{"formula": "monoclinic HfO2", "sg": "P2_1/c, #14", "case": "W_Hf center, charge +1, spin 1/2, about C1 symmetry, nucleus: O with 1 W at 2.08 Å and 3 Hf at 2.19 to 2.31 Å, 2.08 Å from the atom with the most spin, mean of 2 alike", "xc": "r2SCAN on HSE06 geometries", "remark": "in a test radical the isotropic part was over 25% off the all-electron value", "¹⁷O isotropic hyperfine coupling constant [MHz]": -3.68, "¹⁷O axial hyperfine parameter b with A∥ = a + 2b [MHz]": -5.63}
{"formula": "quartz (SiO2)", "sg": "P3_221, #154", "case": "Al_Si-H_i associate, charge +1, spin 1/2, about C1 symmetry, nucleus: O with 1 Si at 1.67 Å and 1 Al at 1.76 Å, with the most spin", "xc": "HSE06", "remark": "HSE06, which gave the structure, may spread the hole too far", "¹⁷O isotropic hyperfine coupling constant [MHz]": -37.8, "¹⁷O axial hyperfine parameter b with A∥ = a + 2b [MHz]": -93.3, "¹⁷O nuclear quadrupole coupling e²Qq/h [MHz]": -9.36, "η": 0.81, "Voronoi atomic spin population ρ [electrons]": 0.594, "Ns↑ − Ns↓ in the atom's PAW sphere [electrons]": 0.009}
{"formula": "alpha-Al2O3", "sg": "R-3c", "case": "Si on Al's site next to interstitial H, charge -1, spin 1/2, about C3 symmetry, nucleus: O with 4 Al at 1.85 to 1.98 Å, 3.94 Å from the atom with the most spin, mean of 3 alike", "xc": "HSE06", "¹⁷O isotropic hyperfine coupling constant [MHz]": -4.64, "¹⁷O axial hyperfine parameter b with A∥ = a + 2b [MHz]": -0.44, "¹⁷O nuclear quadrupole coupling e²Qq/h [MHz]": 2.32, "η": 0.26, "Voronoi atomic spin population ρ [electrons]": 0.003, "spin-up minus spin-down p occupation in the atom's PAW sphere [electrons]": 0.002}
{"formula": "MgO", "sg": "Fm-3m", "case": "C on O's site, charge -1, spin 1/2, about D3d symmetry, nucleus: O with 6 Mg at 2.10 to 2.11 Å, 5.95 Å from the atom with the most spin, mean of 6 alike", "xc": "DD-PBE0 on HSE06 geometries", "¹⁷O isotropic hyperfine coupling constant [MHz]": -0.37, "¹⁷O axial hyperfine parameter b with A∥ = a + 2b [MHz]": -0.16, "¹⁷O nuclear quadrupole coupling e²Qq/h [MHz]": 0.10, "Voronoi atomic spin population ρ [electrons]": 0.001}
{"formula": "ZrHfO4", "sg": "Pc, #7", "case": "N_i center, polar orthorhombic phase, Hf and Zr in alternate (001) planes, charge +2, spin 1/2, about C1 symmetry, nucleus: O with 2 Hf at 2.14 to 2.30 Å, 2 Zr at 2.20 to 2.21 Å and 1 N at 2.36 Å, 2.36 Å from the atom with the most spin", "xc": "HSE06", "¹⁷O isotropic hyperfine coupling constant [MHz]": -13.6, "¹⁷O axial hyperfine parameter b with A∥ = a + 2b [MHz]": -5.98, "¹⁷O nuclear quadrupole coupling e²Qq/h [MHz]": -1.37, "η": 0.80, "Voronoi atomic spin population ρ [electrons]": 0.033, "Ns↑ − Ns↓ in the atom's PAW sphere [electrons]": 0.002}